Within hybrid DFT (HSE06), V_Ga near the SiO2/GaN(1-100) interface (1.5-Å depth into GaN relative to interface 2, bonded to 4 N atoms) (remark: one site in one model; shallow levels aren't counted; the defect moves or rebonds away from this site) is found to have a stable charge with the Fermi level at the VBM of GaN of 3 e and a stable charge with the Fermi level at the CBM of GaN of -3 e.
Al2O3/GaN(0001) with C_Ga near the interface (1.3 Å deep in GaN, interface 1, Ga-face (0001) GaN/Al2O3) was studied in DFT (r2SCAN) (remark: one site in one model; shallow levels aren't counted), where its stable charge with the Fermi level at the VBM of GaN equals 1 e and its stable charge with the Fermi level at the CBM of GaN equals 0.00 e.
an O vacancy near the interface of Al2SiO5 on GaN(0001) (1.1 Å into the amorphous Al2SiO5 from interface 2, the N face, (000-1), of GaN against Al2SiO5) was studied in TASK (remark: one site in one model; shallow levels aren't counted; a lower structure may be missing), where its stable charge with the Fermi level at the VBM of GaN equals 2 e and its stable charge with the Fermi level at the CBM of GaN equals 0.00 e.